[rev-vdW-DF2] the reaction MoH2* + H* → MoH* + H2* on Mo(111) (remark: this method missed its lab check; the top lies below the separated reactants or products): activation barrier from the separately adsorbed reactants = 1.03 eV
[HSE06-D3(BJ)//r2SCAN+rVV10] F-covered monoclinic HfO2(-111), 18.3 F atoms/nm², ligand transfer F* + NbCl5 → Cl* + NbFCl4, which hands Cl to a top Hf atom (originally bonded to 5 F and 3 O), 1.31 nm² cell (remark: not checked against measurements; the product has a lower form; the starting site has a lower form; the surface is metastable, as it has a lower form): reaction energy (from the separated reactants to the separated products) = 0.46 eV, desorption energy of the gaseous product = 1.62 eV
[r2SCAN+rVV10] freestanding Hf0.5Zr0.5O2 membrane with (110) faces and 7 cation layers, derived from the polar oIII polymorph (Pca2_1), polar axis c, Hf and Zr in alternate planes, bare (remark: not checked against measurements): mean bond length of O bound to 2 cations (at the face with the lower vacuum level) = 2.01 Å, mean Bader charge of O bound to 2 cations (at the face with the lower vacuum level) = -1.26 e, mean bond length of O bound to 3 cations (at the face with the lower vacuum level) = 2.11 Å, mean Bader charge of O bound to 3 cations (at the face with the lower vacuum level) = -1.31 e
[ωB97M-V//ωB97X-D3(BJ)] neutral loss of CO on electron ionization of gaseous Pt(CO)3 (products: Pt(CO)2⁺ + CO + 2 e⁻) (remark: not checked against measurements; far from the other functionals): thermochemical threshold energy at 0 K = 9.62 eV
[scalar-relativistic r2SCAN] isolated neutral N–La diatomic system, lowest electronic state found: energy of the next electron configuration found above the lowest (0.2 Å apart) = 0.04 eV, energy of the next electron configuration found above the lowest (0.45 Å apart) = 0.33 eV, energy of the next electron configuration found above the lowest (0.5 Å apart) = 0.07 eV, energy of the next electron configuration found above the lowest (0.6 Å apart) = 0.17 eV, energy of the next electron configuration found above the lowest (0.7 Å apart) = 0.15 eV, energy of the next electron configuration found above the lowest (0.8 Å apart) = 0.06 eV
[RPBE ΔSCF on r2SCAN+rVV10 geometries] bare TiN(100) surface, surface Ti atom (bonded to 5 N, and to Cl of the adsorbate; 0.1 Å above the adsorbate-free surface's top heavy atom) beside reacted HCl (split into Cl (on Ti) and H (on Ti)), coverage 0.86 per nm² (remark: its lab check passed, but had no case like this; other products may be lower): core-level Ti 2p3/2 binding-energy shift (relative to the substrate's own line) = 0.49 eV
[ωB97M-V//ωB97X-D3(BJ)] the gas-phase dissociative ionization e⁻ + Al(SiH3)Cl → AlCl + SiH3⁺ + 2 e⁻ (remark: not checked against measurements): thermochemical threshold energy at 0 K = 8.85 eV
[HISS] vacant O site near the interface of orthorhombic-phase Hf0.5Zr0.5O2(100) on amorphous Al2O3, 0.0 Å into the amorphous Al2O3 from interface 1, at a site bonded to 2 Al + 1 Hf + 1 Zr (remark: one site in one model; a lower structure may be missing; the same calculation in HSE06 missed its lab check): effective correlation energy U (charge +1) = 0.36 eV
[HSE] hexagonal lanthanum oxide, tin in an interstitial position (Sn_i), in the lowest form on its migration path (remark: not checked against measurements): relaxation volume (charge 0) = 40.9 Å³
[ωB97M-V//r2SCAN+rVV10] amorphous SiO2 with 4.1 OH per nm², reaction [C2F3O2]* + Ru(EtCp)2 → EtCp* + [C2F3O2]Ru(EtCp) (Ru(EtCp)2 = bis(ethylcyclopentadienyl)ruthenium) at a full inhibitor layer of CF3COOH (bound by CF3COOH + OH* → C2O2F3* + H2O; 3.4 per nm²), less one molecule per cell,, 1.45 nm² cell (remark: not checked against measurements; a higher saddle may lie on the way; from a constrained structure, not a true saddle; one patch of a glass that a learned potential made; the slab has a lower form): transition-state energy (relative to the separated reactants) = 1.74 eV, activation barrier (from the adsorbed state) = 2.67 eV
[r²SCAN] amorphous InGaZnO4, O atom (bonded to 2 In and 2 Zn at 1.97 to 2.17 Å), defect-free, quenched sample 4 (remark: such values missed their lab check; a learned potential made the glass): quadrupole coupling C_Q of ¹⁷O = 3.34 MHz, field-gradient asymmetry η = 0.87
[transition-state theory on ωB97M-V//r2SCAN+rVV10] otherwise H-saturated Si(001)(2×1), reaction NH3(g) → NH2* + H* (dissociative adsorption) at the two atoms of one dimer (bare Ge and bare Ge), 2.36 nm² cell (remark: r2SCAN+rVV10 missed its lab check on barriers): log10 of the rate constant of crossing the barrier in s⁻¹ (from the adsorbed state, 800 °C) = 6.2, log10 of the rate constant of crossing the barrier in s⁻¹ (from the adsorbed state, 1000 °C) = 7.2
[RPBE on r2SCAN geometries] ruthenium aluminide (No. 221), Mn substituting for Ru at the (110) antiphase boundary, with a shift of 1/2[1-11], after sliding sideways from the ideal structure (remark: not checked against measurements): segregation energy (on the site nearest the fault plane, negative if bound) = 0.201 eV, segregation energy (on the lowest site near the fault, negative if bound) = -0.045 eV
[r2SCAN+rVV10//rev-vdW-DF2] reaction Si2Cl6* → 2 SiCl3* on Si-terminated C54-TiSi2(111) (remark: not checked against measurements): reaction energy (each species adsorbed separately) = -1.11 eV
[B2GP-PLYP-D3(BJ)//ωB97X-D3(BJ)] gas-phase electron-impact dissociative ionization NbF + e⁻ → F⁺ + Nb + 2e⁻ (remark: not checked against measurements): thermochemical threshold energy at 0 K = 23.26 eV
[r²SCAN] cubic yttrium oxide (No. 206), hydrogen in an interstitial position (H_i), charge +1, C1 symmetry: bond length H-O (at the defect) = 0.990 Å, distance H···O (to the nearest acceptor that the defect's H faces) = 1.899 Å, net spin moment = 0 μB
[r2SCAN+rVV10] pristine Ru(0001), reaction HfCp2Me2 → C12H15Hf* + H* (by C-H scission; HfCp2Me2 = bis(cyclopentadienyl)dimethylhafnium), 1.01 nm² cell: C-H distance at the transition state (a bond that the reaction breaks) = 1.45 Å, lower bound on the transition state's imaginary frequency = 760 cm-1
[rev-vdW-DF2] otherwise H-terminated Si(110), band of the Ge-H stretch of GeH bonded to Si (one mode per cell) at the reacting site after the step GeH3* → GeH* + H2(g) (at two bonded surface atoms (Si-GeH3 and Si-H)), 1.3 nm² cell (remark: not checked against measurements; the product may have lower forms): infrared intensity (per cell, field normal to the surface) = 3.3 km/mol
[r2SCAN+rVV10//rev-vdW-DF2] CH3CHCH2 adsorbed on Al-terminated γ-TiAl(110) (remark: the same calculation in rev-vdW-DF2 missed its lab check; the slab's lower magnetic state isn't used): adsorption energy (negative if bound) = -0.45 eV, formation energy (against CH4(g) and H2(g)) = 2.72 eV
[DFT-LDA] rock salt GaN with Be on 8.33% of the cation sites and O on 8.33% of the anion sites, stress-free, one quasi-random Ga44Be4N44O4 cell (remark: the same calculation in r2SCAN+rVV10 missed its lab check): energy relative to the wurtzite phase = 820.5 meV per formula unit
[r2SCAN+rVV10//rev-vdW-DF2] adsorbed N(CH3)2 on Al-terminated θ-CuAl2(001) (remark: the same calculation in rev-vdW-DF2 missed its lab check): formation energy (against CH4(g), NH3(g) and H2(g)) = 0.89 eV
[PBE0-D3(BJ)/SMD//B3LYP-D4 with no outer waters] aqueous ligand substitution [AuI(H2O)] + I⁻ → [AuI2]⁻ + H2O (remark: the same calculation in ωB97M-V/SMD missed its lab check; the method's mean absolute error on like measurements is 8.8 log units): log10 of the binding constant at 25 °C = 15.5
[HSE] O vacancy near the interface of HfO2/SiO2 on Si(001), 1.6 Å into the amorphous HfO2 from interface 2, the first interface of SiO2 with HfO2, at a site bonded to 3 Hf (remark: one site in one model; one charge is only metastable; the glass itself may hold the carrier; the defect moves or rebonds away from this site; a lower structure may be missing; this method missed its lab check): transition level above valence band of Si (+2/0) = 1.45 eV, transition level below conduction band of Si (+2/0) = -0.32 eV, transition level above valence band of amorphous SiO2 (+2/0) = 4.95 eV, transition level below conduction band of amorphous SiO2 (+2/0) = 2.52 eV, transition level above valence band of amorphous HfO2 (+2/0) = 4.64 eV, transition level below conduction band of amorphous HfO2 (+2/0) = 0.91 eV
[HSE] tetragonal (P42/nmc) ZrO2 with Ga on 3.12% of the cation sites and Nb on 3.12% of the cation sites, stress-free, one quasi-random Zr30GaNbO64 cell (remark: not checked against measurements): shortest edge of the pseudocubic cell = 5.066 Å, middle edge of the pseudocubic cell = 5.068 Å, longest edge of the pseudocubic cell = 5.211 Å
[RPBE on r2SCAN+rVV10 geometries] single Al atom on freestanding 1T-TiS2 monolayer with two S vacancies at nearest sites on opposite faces (remark: not checked against measurements; the empty opening is metastable; assumes that the spin changes freely): barrier to pass through the sheet from where it lands = 1.45 eV
[a mean-field microkinetic model on r2SCAN+rVV10//rev-vdW-DF2 (worse than guessing on published processes)] thermal (plasma-free) ALD of Ir on Ir(111), IrH(PF3)4 + NH3 chemistry, doses: 10 Pa for 2 s then 100 Pa for 10 s, with 5 s purges (remark: this model missed its lab check; unlimited, CVD-like growth from an endless supply of gas; not yet steady): net Ir growth per cycle (100 °C) = 0.20 atoms/nm², net Ir growth per cycle (200 °C) = 0.42 atoms/nm²
[r2SCAN+rVV10] ZrCl4 on rutile-phase SnO2(110) bearing 4.7 singly coordinated OH and 4.7 bridging OH per nm², coverage 0.78 per nm², intact: net Bader charge on the adsorbate = -0.05 e, vacuum level shift on adsorption = 1.24 eV
[rev-vdW-DF2] SiI3N(C(CH3)(NCH3))(CH3) adsorbate on Si-terminated CoSi2(111) (remark: this method missed its lab check; a lower, chelated state may have been missed): adsorption energy (negative if bound) = -0.73 eV, formation energy (against CH4(g), NH3(g), SiH4(g), HI(g) and H2(g)) = 1.10 eV
[transition-state theory on r2SCAN+rVV10] bare Cu(111), reaction RuCp2 → C10H9Ru* + H* (by C-H scission; RuCp2 = bis(cyclopentadienyl)ruthenium), 0.88 nm² cell, gas at 10 Pa (remark: this method missed its lab check on sticking probabilities; assumes that the H is carried off): log10 of the net rate per site in s⁻¹, ignoring competing reactions (150 °C) = -1.4, log10 of the net rate per site in s⁻¹, ignoring competing reactions (250 °C) = -1.1, log10 of the net rate per site in s⁻¹, ignoring competing reactions (350 °C) = -0.9, log10 of the net rate per site in s⁻¹, ignoring competing reactions (450 °C) = -0.6
[r²SCAN] AlN:As (wurtzite, 4.17% of anion sites substituted), stress-free, Al48N46As2 cell (remark: the same calculation in r2SCAN+rVV10 missed its lab check): optical permittivity perpendicular to c = 4.42, optical permittivity along c = 4.69
[LAK on r2SCAN geometries] amorphous multicomponent oxide with In, Ga and Zn cations in a mole ratio of 5:1:3, O atom (bonded to 3 In and 1 Ga; 3.04 Å from the defect) at interstitial H (charge -1; as a hydroxyl; nearest metals Zn at 2.4 Å, In at 2.6 Å, In at 2.7 Å, In at 2.7 Å and In at 2.8 Å) (remark: such values missed their lab check; a learned potential made the glass; it may ionize in a larger cell; metals trap two of the electrons, and in HSE06 such forms are almost never as stable as charge +1; the sign means little, as η is near 1): quadrupole coupling C_Q of ¹⁷O = -1.56 MHz
[LAK on r2SCAN geometries] amorphous multicomponent oxide with In, Ga and Zn cations in a mole ratio of 4:2:3, O atom (bonded to 2 In, 1 Ga and 1 Zn; to 2 In and 1 Ga without the defect; 2.76 Å from the defect) at an O vacancy holding one H (charge +1; as H on metal; the missing O was bonded to 1 In, 1 Ga and 2 Zn; nearest metals Zn at 1.8 Å, Zn at 2.1 Å, In at 2.5 Å, Ga at 2.9 Å and Zn at 3.4 Å) (remark: such values missed their lab check; a learned potential made the glass): quadrupole coupling C_Q of ¹⁷O = -3.16 MHz